Simulation summary

| Formula | Symmetry | System | Theory | Remark | Result |
|---|---|---|---|---|---|
| wurtzite Al0.67Sc0.33N with Ga on 8.33% of the cation sites | - | stress-free, one quasi-random Al28Sc16Ga4N48 cell | LDA | - | √(C33^D/ρ) 8.27 km/s |
| mercury (Hg) | R-3m, rhombohedral | DFT-r2SCAN optimised crystal structure | HSE06 | the lattice has imaginary phonons at 295 K in one or more functionals | ballistic conductance per unit area across the (0001) plane 0.732 ×10¹⁵ S/m²; ballistic conductance per unit area across the (10-10) plane 0.602 ×10¹⁵ S/m²; ballistic conductance per unit area across the (11-20) plane 0.586 ×10¹⁵ S/m²; ballistic conductance per unit area across the (10-11) plane 0.629 ×10¹⁵ S/m² |
| a-InGaZnO (In:Ga:Zn = 5:1:6) | - | O atom (of a hydroxyl; neighbours Zn at 1.90 Å (which has 4 O), In at 2.34 Å (4 O); H at 0.971 Å; 0.97 Å from the defect) at interstitial H (charge -1; as a hydroxyl; nearest metals Zn at 2.3 Å, Zn at 2.4 Å, In at 2.7 Å, In at 2.7 Å and In at 3.1 Å) | HSE06 on r2SCAN geometries | such values missed their lab check; a learned potential made the glass; metals trap two of the electrons, and in HSE06 such forms are almost never as stable as charge +1; includes a lasting rearrangement of the glass; the sign means little, as η is near 1 | oxygen-17 quadrupolar coupling C_Q -6.35 MHz; ηQ 0.99 |
| hydroxylated monoclinic ZrO2(-111), with 4.5 bridging OH per nm², carrying the product of O-H* + RuCp2 → O-Ru(C5H5)* + CpH | - | reaction Ru(C5H5)* + H2 → RuH(C5H5)* + H* (with that H on an atom that held the fragment), lateral cell area 1.33 nm², under 10 Pa of gas | transition-state theory on rev-vdW-DF2//r2SCAN+rVV10 | not checked against measurements; a lower path may exist; the precursor's own reaction is doubtful; the product can fall back, so it assumes a further step that takes 1 s | log10 of the net rate per site in s⁻¹ at 150 °C, ignoring competing reactions -7.7; log10 of the net rate per site in s⁻¹ at 250 °C, ignoring competing reactions -7.6; log10 of the net rate per site in s⁻¹ at 350 °C, ignoring competing reactions -8.1; log10 of the net rate per site in s⁻¹ at 450 °C, ignoring competing reactions -8.4 |
| a-In-Zn-O (cation ratio In:Zn = 1:2) | - | Zn atom (bonded to 4 O; 3.96 Å from the defect) at an O vacancy holding two H (charge +2; as one H on metal and a hydroxyl; the missing O was bonded to 2 In and 2 Zn; nearest metals Zn at 2.0 Å, In at 2.1 Å, In at 2.6 Å, Zn at 3.0 Å and Zn at 3.0 Å) | HSE06 on r2SCAN geometries | such values missed their lab check; a learned potential made the glass | ⁶⁷Zn quadrupolar coupling constant C_Q 20.7 MHz |
| Al(hfac)(CH3)2 adsorbed on Rh(111) | - | hfac: hexafluoroacetylacetonate | detailed balance with unit sticking on optB88-vdW//rev-vdW-DF2 | the same calculation in rev-vdW-DF2 missed its lab check on binding energies; a bond is so stretched that an adsorbate may be little more than its pieces; some starts fell apart, so it may be short-lived | log10(k_des/s⁻¹) at 200 °C -6.8; log10(k_des/s⁻¹) at 300 °C -2.0; log10(k_des/s⁻¹) at 400 °C 1.3 |
| amorphous HfO2 with 6.7 OH per nm² | - | reaction [C2H3O2]* + Hf(MeCp)2Me2 → Me* + [C2H3O2]Hf(MeCp)2Me* (Hf(MeCp)2Me2 = dimethylbis(methylcyclopentadienyl)hafnium) at a full inhibitor layer of acetic acid (bound by AcOH + OH* → C2H3O2* + H2O; 6.7 per nm²), 1.19 nm² cell, gas at 10 Pa | transition-state theory on HSE06-D3(BJ)//r2SCAN+rVV10 | not checked against measurements; from a constrained structure, not a true saddle; one patch of a glass that a learned potential made; other bonds change too; with estimated vibrations | log10 of the reverse rate constant in s⁻¹ at 250 °C 9.0 |
| wurtzite AlN alloyed with Ca and Zr at 16.7% and 16.7% of the cation sites, respectively | - | (0001) monodomain film, in-plane biaxial strain -1%, a single quasi-random Al32Ca8Zr8N48 configuration | r2SCAN | the same calculation in r2SCAN+rVV10 missed its lab check | d33,eff of a clamped film along the film normal 6.23 pm/V |
| Si(100)-(2×1):Cl with one Cl per dimer atom | - | reaction SnCl4 → SnCl3* + Cl* (opening one of the surface's Si-Si bonds), 1.18 nm² of surface per supercell | r2SCAN+rVV10 | - | product-state length of the newly formed Sn–Si bond 2.64 Å; product-state length of the newly formed Cl–Si bond 2.11 Å |
| pristine W(110) | - | reaction AlMe3 → AlMe2* + Me* (AlMe3 = trimethylaluminium) at a full inhibitor layer of acetic acid (bound by AcOH → C2H3O2* + ½ H2; 7.4 per nm²), less one molecule per cell,, lateral cell area 1.48 nm², under 10 Pa of gas | transition-state theory on rev-vdW-DF2//r2SCAN+rVV10 | not checked against measurements; from a constrained structure, not a true saddle; the inhibitors move aside, over an unknown barrier; the true top may be higher; with estimated vibrations | log k (base 10, k in s⁻¹) for the surface reaction from the adsorbed state at 250 °C -1.4 |
| Rh_4 cluster on the clean MgO(100) surface | - | no chemical reaction with the support | PBEsol | the same calculation in r2SCAN+rVV10 missed its lab check | energy of the heaped or upright form less the flat-lying form -0.71 eV |
| reactant complex of the gas-phase ligand exchange WH2Cp2 + Al(CH3)3 → WH2(CH3)Cp + Al(CH3)2Cp | - | S = 0 | PBE0-D3(BJ)//ωB97X-D3(BJ) | not checked against measurements | enthalpy relative to the separated reactants at 298 K -69.3 kJ mol⁻¹ |
| α-beryllium oxide | - | Zn in an interstitial position (Zn_{i}) | r2SCAN with HSE06 band edges | a lower state may be missing; a further charge may be stable; the guest may have taken a host atom's site | most positive thermodynamically stable charge state 2 e |
| dissociation of adsorbed CH2CHCCH2 into adsorbed CH2CHCCH and H on Ir(211) | - | - | rev-vdW-DF2 | not checked against measurements | reaction energy for separately adsorbed reactants and products -0.49 eV |
| SiO2/GaN stack with interfaces on the polar GaN faces | - | N atom (bonded to 4 Ga at 1.94 to 2.05 Å; 2.0 Å from the defect's centre; 1.2 Å into the GaN from the interface at the Ga face (0001) of GaN) at a Ga dangling bond (backed by three N) (charge 0; spin moment 1 μB; 0.6 Å into the GaN from the interface at the Ga face (0001) of GaN) in a stack | HSE06 | one small model of the interface | IAO partial charge on N in the ground state -0.82 e |
| 4H-silicon carbide | P63mc, hexagonal | N–N complex (N_{C}–N_{i}), polytype 4H, defect charge 0, C position with 4-fold Si coordination at 1.88-1.90 Å | r2SCAN | such values missed their lab check | C 1s EB(defective) − EB(pristine), initial state only, 2-atom average for the highest-valued of 4 kinds of site at 3.2 Å from the defect centre -0.11 eV |
| NH2/NH-terminated β-Si3N4(0001) (6.0 NH2 nm⁻², 6.0 NH nm⁻²) | - | band of the bend of NH bonded to Hf and Si (mixed with the symmetric N-C stretch of CH3 bonded to N; one mode per cell) at the reacting site after the step N-H* + Hf(NMe2)4 → N-Hf(NMe2)3* + HNMe2, computational cell 1.5 nm² in area | r2SCAN+rVV10 | the product may have lower forms | assigned motion's contribution to the vibrational band 56 % |
| amorphous In-Ga-Zn oxide (In:Ga:Zn = 4:2:3) | - | In atom (bonded to 5 O; to 6 O without the defect; 3.04 Å from the defect) at interstitial H (charge -1; as a hydroxyl; nearest metals Zn at 2.5 Å, Zn at 2.5 Å, In at 2.6 Å, In at 2.9 Å and In at 3.0 Å) | r2SCAN | not checked against measurements; a learned potential made the glass; it may ionize in a larger cell; metals trap two of the electrons, and in HSE06 such forms are almost never as stable as charge +1; without the cell's charged background, about 0.2 eV higher per unit of positive charge; with the core hole its sign may differ | initial-state indium 1s core-electron binding energy minus its mean value in the film without defects 0.01 eV; change in the atom's initial-state In 1s binding energy on introducing the defect 0.51 eV |
| pristine Ru(0001) | - | reaction HfCl4 → HfCl3* + Cl* at a full inhibitor layer of 3-hexyne (bound by hexyne → C6H9* + ½ H2; 3.2 per nm²), lateral cell area 1.57 nm², under 10 Pa of gas | transition-state theory on r2SCAN+rVV10 | not checked against measurements; an unconfirmed saddle; with estimated vibrations | activation energy of the reaction from the adsorbed state, from the local Arrhenius slope at 250 °C 0.96 eV; lg(A/s⁻¹) for the forward reaction of the adsorbed reactant, T = 250 °C 12.0; log k (base 10, k in s⁻¹) for the surface reaction from the adsorbed state at 250 °C 2.8; log10 of the reverse rate constant in s⁻¹ at 250 °C 9.7; log10 of forward reaction events per site per second at 250 °C, disregarding the reverse reaction -6.0 |
| Lu-doped wurtzite AlN with Lu on 33.3% of cation sites | - | (0001) layer biaxially strained by +2%, one Al32Lu16N48 quasirandom cell, no configurational averaging | r2SCAN | not checked against measurements | √(C33^D/ρ) 6.50 km/s |
| conversion of adsorbed Si2Cl6 to 2 SiCl3 adsorbates on the (210) surface of TiSi (Si-terminated, axis order b < c < a) | - | - | harmonic transition-state theory on r2SCAN+rVV10//rev-vdW-DF2 | the same calculation in rev-vdW-DF2 missed its lab check on barriers; DFT didn't follow the whole path | log₁₀ of the forward rate constant kf (s⁻¹) at 200 °C 5.7; log₁₀ of the forward rate constant kf (s⁻¹) at 300 °C 7.0; log₁₀ of the forward rate constant kf (s⁻¹) at 400 °C 7.8; log10 of the reverse rate coefficient in s⁻¹ per surface site at 300 °C, for unit coverages of the reacting species -11.2; log₁₀ of the surface reaction probability per collision from the gas phase at 300 °C -2.2 |
| Nb in place of Ti at the 180° domain wall on (100) in tetragonal BaTiO3 | - | with a and b clamped to SrTiO3, charge +1, defect at (0.5, 0.5, 0.5) of the non-polar parent's cell, one defect per 65 Å² of wall | r2SCAN+rVV10 | not checked against measurements; uncorrected for its images' field, which can attract the wall | defect–domain-wall binding energy (positive = attractive) 0.003 eV; absolute domain-to-domain energy difference of the defect 0.000 eV |
| IGZO (InGaZnO4) | P2/m, monoclinic | Sn–Zn complex (Sn_{In}–Zn_{Ga}), Ga and Zn ordered in rows, charge +1, spin 1/2, on the In site with 6 O at a mean 2.19 Å, about Cs symmetry, nucleus: O with 1 Ga at 1.94 Å and 2 Zn at 2.06 to 2.07 Å, with the most spin | DD-PBE0 on HSE06 geometries | - | ¹⁷O isotropic hyperfine coupling constant -52.5 MHz; A_dip(¹⁷O) (A∥ = A_iso + 2A_dip) -121 MHz; e²qQ/h for ¹⁷O -12.5 MHz; net spin within the atom's Voronoi cell 0.793 electrons |
| SiH adsorbed on Co/Si-terminated CoSi(100) precovered with 12.8 Si per nm² | - | 1.17 nm² cell | RPBE//rev-vdW-DF2 | the same calculation in rev-vdW-DF2 missed its lab check on clean surfaces; the surface itself rearranges; the layer rearranges into a higher form than its reference, and a lower one may exist | formation energy relative to SiH4(g) and H2(g) 0.37 eV; E_ads − E_ads(clean surface), positive if weaker 0.49 eV |